Computed values

MACE-MPA-0 (machine-learned potential) run on monoclinic MoNi₃Ge₂Si₂ (Pm, no. 6) finished: Voigt–Reuss–Hill shear modulus = 65.39 GPa, Hill-averaged Young's modulus = 170.1 GPa
PET-OMat-S (machine-learned potential) run on NbZr2CN2 (Immm) finished: Voigt–Reuss–Hill shear modulus = 146.8 GPa, Hill-averaged Young's modulus = 368.0 GPa
r2SCAN+rVV10 run on cubic RbCdCl₃, on the lattice of CsCdCl3 finished: Voigt–Reuss–Hill shear modulus = 15.73 GPa, Hill-averaged Young's modulus = 40.94 GPa, elastic modulus C11 = 64.21 GPa, elastic modulus C12 = 19.43 GPa, elastic modulus C44 = 12.38 GPa
PET-OMat-S (machine-learned potential) run on trigonal HfZrTiN₃ (P3m1, no. 156) finished: Voigt–Reuss–Hill shear modulus = 143.4 GPa, Hill-averaged Young's modulus = 359.6 GPa, elastic modulus C11 = 419.1 GPa, elastic modulus C12 = 138.3 GPa, elastic modulus C13 = 167.9 GPa, elastic modulus C33 = 404.8 GPa
r2SCAN run on orthorhombic NaAuO (Cmme, no. 67) finished: Voigt–Reuss–Hill shear modulus = 6.50 GPa, Hill-averaged Young's modulus = 18.66 GPa, Poisson's ratio (Voigt–Reuss–Hill average) = 0.436, polycrystalline P-wave velocity = 2.841 km/s, transverse elastic wave velocity in the polycrystal = 0.959 km/s
vdW-DF-C09 run on rhombohedral CuTaO₃ (R3̄c, no. 167) finished: Voigt–Reuss–Hill shear modulus = 71.20 GPa, Hill-averaged Young's modulus = 194.1 GPa, ω_max(Γ) of the simulation cell = 843.9 cm⁻¹, Poisson's ratio (Voigt–Reuss–Hill average) = 0.363, polycrystalline P-wave velocity = 6.121 km/s, transverse elastic wave velocity in the polycrystal = 2.841 km/s
PBEsol run on cubic GaN (Fm3̄m, no. 225), on the lattice of ScN finished: Voigt–Reuss–Hill shear modulus = 63.43 GPa, Hill-averaged Young's modulus = 153.3 GPa, elastic modulus C11 = 103.8 GPa, elastic modulus C12 = 79.45 GPa, elastic modulus C44 = 157.8 GPa, Poisson's ratio (Voigt–Reuss–Hill average) = 0.208 [expt.: GaN (P63mc): Poisson's ratio 0.23 (biaxial strain, survey of literature data, x-ray lattice strain); unstrained GaN (P63mc): Young's modulus 308 GPa (single crystal); unstrained GaN (wurtzite, P63mc): shear modulus 121 GPa (single crystal, indentation)]
PBEsol run on tetragonal ordered AlAs₀.₅Sb₀.₅ (P4̄m2, no. 115) finished: Voigt–Reuss–Hill shear modulus = 33.18 GPa, Hill-averaged Young's modulus = 84.39 GPa, elastic modulus C11 = 112.5 GPa, elastic modulus C12 = 26.23 GPa, elastic modulus C13 = 46.39 GPa
MACE-MPA-0 (machine-learned potential) run on tetragonal FeTi₂CSn (P4/mmm, no. 123) (remark: not the ground state) finished: Voigt–Reuss–Hill shear modulus = 67.35 GPa, Hill-averaged Young's modulus = 178.8 GPa, elastic modulus C11 = 295.8 GPa, elastic modulus C12 = 70.73 GPa, elastic modulus C13 = 121.9 GPa, elastic modulus C33 = 346.8 GPa
PET-OMAD-S (machine-learned potential) run on cubic K₂TaAsO₆ (Fm3̄m, no. 225) finished: Voigt–Reuss–Hill shear modulus = 134.0 GPa, Hill-averaged Young's modulus = 323.9 GPa, elastic modulus C11 = 394.4 GPa, elastic modulus C12 = 80.98 GPa, elastic modulus C44 = 120.7 GPa, Poisson's ratio (Voigt–Reuss–Hill average) = 0.209
MACE-MPA-0 (machine-learned potential) run on rhombohedral MgZnGe₂O₆ (R3, no. 146) finished: Voigt–Reuss–Hill shear modulus = 72.76 GPa, Hill-averaged Young's modulus = 189.4 GPa, elastic modulus C11 = 324.2 GPa, elastic modulus C12 = 133.7 GPa, elastic modulus C13 = 74.68 GPa, elastic modulus C33 = 246.7 GPa
PBE run on rock-salt PbTe (Fm-3m) finished: Voigt–Reuss–Hill shear modulus = 23.99 GPa, Hill-averaged Young's modulus = 59.59 GPa, elastic modulus C11 = 104.3 GPa, elastic modulus C12 = 5.55 GPa, elastic modulus C44 = 14.11 GPa [expt.: shear modulus 21.1 GPa (rock salt, ultrasonic sound velocity), Young's modulus 58 GPa, C11 107.95 GPa (single crystal, 303.2 K), C12 7.7 GPa (altaite, 298 K), C44 13.43 GPa (single crystal, 303.2 K)]
SevenNet-0 (machine-learned potential) run on tetragonal Sr₂TiBiO₆ (P4/mmm, no. 123) finished: Voigt–Reuss–Hill shear modulus = 68.90 GPa, Hill-averaged Young's modulus = 177.0 GPa, elastic modulus C11 = 226.0 GPa, elastic modulus C12 = 105.9 GPa, elastic modulus C13 = 76.04 GPa, elastic modulus C33 = 264.3 GPa
SevenNet-0 (machine-learned potential) run on cubic RbAgF₃ (Pm3̄m, no. 221), started as I4/mcm finished: Voigt–Reuss–Hill shear modulus = 12.65 GPa, Hill-averaged Young's modulus = 34.47 GPa, elastic modulus C11 = 69.09 GPa, elastic modulus C12 = 28.12 GPa, elastic modulus C44 = 9.06 GPa, energy per atom referenced to the Pm3̄m structure = 0.00 meV per atom
MACE-MPA-0 (machine-learned potential) run on tetragonal ScSi₂NbO₈ (I4̄m2, no. 119) finished: Voigt–Reuss–Hill shear modulus = 86.52 GPa, Hill-averaged Young's modulus = 226.7 GPa, elastic modulus C11 = 339.4 GPa, elastic modulus C12 = 72.42 GPa, elastic modulus C13 = 140.8 GPa, elastic modulus C33 = 445.3 GPa
PET-OMat-S (machine-learned potential) run on orthorhombic Fe₂PtPdNi₄ (Amm2, no. 38) finished: Voigt–Reuss–Hill shear modulus = 82.33 GPa, Hill-averaged Young's modulus = 212.0 GPa, Poisson's ratio (Voigt–Reuss–Hill average) = 0.287, polycrystalline P-wave velocity = 5.039 km/s, transverse elastic wave velocity in the polycrystal = 2.753 km/s, Debye temperature from elastic wave velocities = 395.1 K
PET-OMat-S+D3(BJ) (machine-learned potential) run on trigonal ordered GaSe₀.₂₅S₀.₇₅ (P3̄m1, no. 164), P-3m1 order with 17% unlike pairs finished: Voigt–Reuss–Hill shear modulus = 23.18 GPa, Hill-averaged Young's modulus = 56.92 GPa, ω_max(Γ) of the simulation cell = 348.2 cm⁻¹, total energy with respect to the P3m1-ordered phase = 0.068 meV per atom
MACE-MPA-0 (machine-learned potential) run on rhombohedral LiNO₃ (R3̄c, no. 167) finished: Voigt–Reuss–Hill shear modulus = 25.86 GPa, Hill-averaged Young's modulus = 64.63 GPa, elastic modulus C11 = 88.97 GPa, elastic modulus C12 = 30.26 GPa, elastic modulus C13 = 17.13 GPa, elastic modulus C33 = 82.40 GPa
MACE-MPA-0 (machine-learned potential) run on tetragonal FeIr₆Pt (P4/mmm, no. 123) finished: Voigt–Reuss–Hill shear modulus = 180.3 GPa, Hill-averaged Young's modulus = 460.3 GPa, elastic modulus C11 = 533.8 GPa, elastic modulus C12 = 256.2 GPa, elastic modulus C13 = 244.5 GPa, elastic modulus C33 = 531.1 GPa
MACE-MPA-0 (machine-learned potential) run on tetragonal TiYAl₂O₆ (P4/mmm, no. 123) finished: Voigt–Reuss–Hill shear modulus = 105.8 GPa, Hill-averaged Young's modulus = 271.1 GPa, elastic modulus C11 = 389.9 GPa, elastic modulus C12 = 120.4 GPa, elastic modulus C13 = 117.8 GPa, elastic modulus C33 = 367.2 GPa
PET-OMat-S (machine-learned potential) run on spinel CdY2Se4 (Fd-3m) finished: Voigt–Reuss–Hill shear modulus = 17.75 GPa, Hill-averaged Young's modulus = 47.74 GPa, elastic modulus C11 = 68.35 GPa, elastic modulus C12 = 42.81 GPa, elastic modulus C44 = 22.13 GPa, Poisson's ratio (Voigt–Reuss–Hill average) = 0.345
PET-OMAD-S (machine-learned potential) run on Cu3Au-type PtCu₃ finished: Voigt–Reuss–Hill shear modulus = 59.75 GPa, Hill-averaged Young's modulus = 161.8 GPa, elastic modulus C11 = 226.7 GPa, elastic modulus C12 = 163.6 GPa, elastic modulus C44 = 91.42 GPa, Poisson's ratio (Voigt–Reuss–Hill average) = 0.354
PET-MAD-S 1.6 (machine-learned potential) run on triclinic Ge₂BiSbTe₅ (P1, no. 1), P1 order with 67% unlike pairs finished: Voigt–Reuss–Hill shear modulus = 15.69 GPa, Hill-averaged Young's modulus = 38.83 GPa, ω_max(Γ) of the simulation cell = 174.0 cm⁻¹, Poisson's ratio (Voigt–Reuss–Hill average) = 0.238, polycrystalline P-wave velocity = 2.700 km/s, transverse elastic wave velocity in the polycrystal = 1.583 km/s
PET-OMat-S (machine-learned potential) run on orthorhombic Cu₄In₃Sn (Pmm2, no. 25) finished: Voigt–Reuss–Hill shear modulus = 27.03 GPa, Hill-averaged Young's modulus = 71.55 GPa, Poisson's ratio (Voigt–Reuss–Hill average) = 0.324, polycrystalline P-wave velocity = 3.564 km/s, transverse elastic wave velocity in the polycrystal = 1.820 km/s, Debye temperature from elastic wave velocities = 230.6 K
SevenNet-l3i5+D3(BJ) (machine-learned potential) run on monoclinic KAgN₂O₄ (Cm, no. 8) finished: Voigt–Reuss–Hill shear modulus = 4.51 GPa, Hill-averaged Young's modulus = 12.46 GPa, Poisson's ratio (Voigt–Reuss–Hill average) = 0.380, polycrystalline P-wave velocity = 2.797 km/s, transverse elastic wave velocity in the polycrystal = 1.229 km/s, Debye temperature from elastic wave velocities = 161.9 K
LDA run on monoclinic YIn₂AlN₄ (P2/m, no. 10) finished: Voigt–Reuss–Hill shear modulus = 107.4 GPa, Hill-averaged Young's modulus = 269.5 GPa, Poisson's ratio (Voigt–Reuss–Hill average) = 0.255, polycrystalline P-wave velocity = 6.800 km/s, transverse elastic wave velocity in the polycrystal = 3.900 km/s
PET-OMAD-S (machine-learned potential) run on TaSiC2 (P3m1) finished: Voigt–Reuss–Hill shear modulus = 89.04 GPa, Hill-averaged Young's modulus = 234.0 GPa, elastic modulus C11 = 361.0 GPa, elastic modulus C12 = 119.0 GPa, elastic modulus C13 = 128.0 GPa, elastic modulus C33 = 423.4 GPa
WC run on wurtzite AlP (P63mc) finished: Voigt–Reuss–Hill shear modulus = 44.09 GPa, Hill-averaged Young's modulus = 113.2 GPa, elastic modulus C11 = 152.5 GPa, elastic modulus C12 = 61.64 GPa, elastic modulus C13 = 46.33 GPa
MACE-MPA-0 (machine-learned potential) run on rhombohedral Sc₂PbSnO₆ (R3, no. 146) finished: Voigt–Reuss–Hill shear modulus = 54.88 GPa, Hill-averaged Young's modulus = 145.4 GPa, elastic modulus C11 = 237.2 GPa, elastic modulus C12 = 121.0 GPa, elastic modulus C13 = 89.78 GPa, elastic modulus C33 = 185.6 GPa
SevenNet-0 (machine-learned potential) run on RhNiCu (I4mm) finished: Voigt–Reuss–Hill shear modulus = 68.28 GPa, Hill-averaged Young's modulus = 185.8 GPa, elastic modulus C11 = 345.3 GPa, elastic modulus C12 = 125.1 GPa, elastic modulus C13 = 199.5 GPa, elastic modulus C33 = 256.4 GPa
SevenNet-0 (machine-learned potential) run on orthorhombic RuAgCuIn (Pmmm, no. 47) finished: Voigt–Reuss–Hill shear modulus = 32.92 GPa, Hill-averaged Young's modulus = 91.01 GPa, Poisson's ratio (Voigt–Reuss–Hill average) = 0.382, polycrystalline P-wave velocity = 4.187 km/s, transverse elastic wave velocity in the polycrystal = 1.828 km/s, Debye temperature from elastic wave velocities = 242.3 K
MACE-MPA-0 (machine-learned potential) run on hexagonal Ru₃Rh (P6̄m2, no. 187) finished: Voigt–Reuss–Hill shear modulus = 191.8 GPa, Hill-averaged Young's modulus = 483.6 GPa, elastic modulus C11 = 642.1 GPa, elastic modulus C12 = 206.3 GPa, elastic modulus C13 = 188.0 GPa, elastic modulus C33 = 584.8 GPa